Computed values

With PBEsol, we obtain for tetragonal Ca2 Cd5 Si1 (space group No. 123) a calculated energy band gap of 0.0 eV.
Calculations on tetragonal Au1 I1 (space group No. 141) with HSE06 yield a calculated energy band gap of 2.5 eV.